{"formula": "LaGa4Al", "sg": "Cmcm", "case": "(110) surface, 8.6 Å film", "xc": "r²SCAN", "mean distance to the nearest neighbour [Å]": 2.673, "distance between the film's outermost nuclei [Å]": 7.152, "shortest distance between two atoms [Å]": 2.552}
{"formula": "Ga5AlP2As4", "sg": "No. 25", "case": "neutral Al antisite on the Ga site (Al_Ga) (site 4 of 5), 24-atom cell, from the pure elements", "xc": "PET-OMAD-S+D3(BJ) (machine-learned potential)", "formation energy [eV]": -0.22}
{"formula": "Hf2CrN3", "sg": "No. 71", "case": "neutral B interstitial (B_i), 30-atom cell", "xc": "SOGGA11", "density of states within about 0.4 eV of the Fermi level [states/eV per atom]": 0.344, "spin polarisation near the Fermi level [%]": -15.07, "net spin moment of the cell [μB]": 7.392, "largest spin moment on one atom [μB]": 2.129}
{"formula": "Rb2CdZn2S4", "sg": "C2/m", "xc": "LDA", "remark": "doubtful", "hole mass (harmonic mean over directions) [m_e]": 0.918}
{"formula": "Ge5Si3", "sg": "No. 38", "case": "neutral Ge vacancy (V_Ge) (site 1 of 4), 48-atom cell", "xc": "r²SCAN", "mean outward shift of the defect site's first shell of neighbours [Å]": -0.235, "largest shift of a host atom [Å]": 0.393}
{"formula": "RuRh3", "sg": "No. 139", "case": "(100) surface plane, 5.7 Å film", "xc": "r2SCAN-L", "density of states within about 0.2 eV of the Fermi level [states/eV per atom]": 1.534}
{"formula": "Ca2SnSe4", "sg": "No. 55", "case": "(010) surface plane, 11.7 Å film", "xc": "HSE06", "surface energy [J/m2]": 0.57}
{"formula": "HfFe2Ge", "sg": "No. 225", "case": "(110) surface plane, 12.5 Å film", "xc": "PBEsol", "remark": "doubtful", "largest spin moment on one atom [μB]": 0.603}
{"formula": "Ga5Al3N6As2", "sg": "P3m1", "case": "S substituting for As (next to 4 Ga), 1 in 6", "xc": "r²SCAN", "lattice constant a [Å]": 3.268, "lattice constant c [Å]": 22.88, "mean distance from the doped site to its 4 nearest neighbours [Å]": 2.475, "change in volume per atom [%]": -1.796}
{"formula": "Hg2SnGeAs4", "sg": "I-4", "case": "neutral Hg-on-As antisite, 32-atom cell, from the pure elements", "xc": "LDA", "remark": "doubtful: it includes the strain energy of another functional's geometry", "formation energy [eV]": 1.09}
{"formula": "Au3Zn13", "sg": "No. 38", "case": "neutral N interstitial (N_i), 32-atom cell", "xc": "r²SCAN", "largest shift of a host atom [Å]": 0.535}
{"formula": "Y2Rh3Si", "sg": "R-3m", "case": "neutral Y-on-Rh antisite, 24-atom cell", "xc": "r²SCAN", "density of states within about 0.4 eV of the Fermi level [states/eV per atom]": 0.507}
{"formula": "W2Mo", "sg": "I4/mmm", "case": "(110) surface, 11.1 Å film", "xc": "r²SCAN", "mean distance to the nearest neighbour [Å]": 2.675, "distance between the film's outermost nuclei [Å]": 8.827, "shortest distance between two atoms [Å]": 2.655}
{"formula": "Heusler ScPd2Al", "sg": "Fm-3m", "case": "(110) surface, 11.1 Å film", "xc": "mBEEF", "density of states within about 0.2 eV of the Fermi level [states/eV per atom]": 0.555}
{"formula": "LaYAl2", "sg": "No. 123", "case": "Ga atom occupying an Al lattice site (Ga_Al), 1 in 16", "xc": "N12", "density of states within about 0.4 eV of the Fermi level [states/eV per atom]": 0.587}
{"formula": "Sc2Ag2C", "case": "(11-20) film, about 10 Å thick (on the ordered crystal's own axes)", "xc": "BEEF-vdW", "density of states within about 0.2 eV of the Fermi level [states/eV per atom]": 0.536}
{"formula": "Ni7GaP2", "sg": "No. 139", "case": "(100) surface plane, 3.6 Å film", "xc": "r²SCAN", "work function [eV]": 4.75}
{"formula": "SiGeBi2Te6", "sg": "No. 157", "xc": "r2SCAN+D3(BJ)", "bulk modulus [GPa]": 23}
{"formula": "MgSc2Au4In", "sg": "No. 166", "xc": "SOGGA", "theoretical band gap [eV]": 0.00}
{"formula": "ZrAuGa", "sg": "No. 62", "case": "(010) surface plane, 8.0 Å film", "xc": "r²SCAN", "work function [eV]": 4.23}
{"formula": "TiPd14Sn", "sg": "No. 123", "case": "neutral Ti antisite on the Pd site (Ti_Pd) (site 3 of 5), 32-atom cell", "xc": "PBEsol", "density of states within about 0.4 eV of the Fermi level [states/eV per atom]": 0.885}
{"formula": "Rb2SnZn2Te4", "sg": "C2/m", "case": "(010) surface, 4.4 Å film", "xc": "HISS+SOC", "theoretical band gap [eV]": 2.15}
{"formula": "FeCo4Ni7", "sg": "No. 2", "case": "(001) surface plane, 6.0 Å film", "xc": "PBEsol", "density of states within about 0.2 eV of the Fermi level [states/eV per atom]": 1.082, "spin polarisation near the Fermi level [%]": -77.97, "largest spin moment on one atom [μB]": 2.746}
{"formula": "Ti2Ru4PtAl3", "sg": "No. 8", "case": "Ga atom occupying an Al lattice site (Ga_Al) (next to 3 Al, 8 Ru and 3 Ti), 1 in 9", "xc": "PBEsol", "remark": "doubtful: it relaxed to a cell whose proportions differ from the given one's by over 8%", "substitution energy [eV]": 0.57}
{"formula": "PbFCl-type EuOCl", "sg": "No. 129", "case": "H atom occupying an O lattice site (H_O), 1 in 8", "xc": "PBEsol", "substitution energy [eV]": 2.15}
{"formula": "Zr2Se3Te", "case": "neutral Zr vacancy (next to 5 Se and 1 Te) in a sheet, 24-atom cell", "xc": "r²SCAN", "height between the outermost atoms [Å]": 3.773, "mean outward shift of the defect site's first shell of neighbours [Å]": 0.186, "largest shift of a host atom [Å]": 0.946}
{"formula": "Pd5ZnP", "sg": "No. 123", "case": "neutral Pd self-interstitial (Pd_i), 28-atom cell", "xc": "HISS", "density of states within about 0.4 eV of the Fermi level [states/eV per atom]": 0.258}
{"formula": "1T-TiS2", "sg": "P-3m1", "xc": "r2SCAN+rVV10", "lattice constant a [Å]": 3.411, "lattice constant c [Å]": 5.738, "measured": "a = 3.405 Å (CdI2 type)"}
{"formula": "Pb4SSeTe2", "sg": "No. 166", "xc": "r²SCAN", "lattice constant a [Å]": 4.458, "lattice constant c [Å]": 43.61}
{"formula": "K2AuCoO4", "sg": "No. 38", "xc": "PBEsol+U", "magnetic moment [μB/atom]": 0.50}
{"formula": "Y2Ni4CuAs3", "sg": "No. 115", "case": "neutral As vacancy (V_As) (4-fold site), 30-atom cell, from the pure elements", "xc": "HSE06", "remark": "doubtful: it includes the strain energy of another functional's geometry", "formation energy [eV]": 3.84}
{"formula": "cubic MgO2", "case": "Co atom occupying a Mg lattice site (Co_Mg), 1 in 16", "xc": "HLE17", "net spin moment of the cell [μB]": 3.02, "largest spin moment on one atom [μB]": 2.609}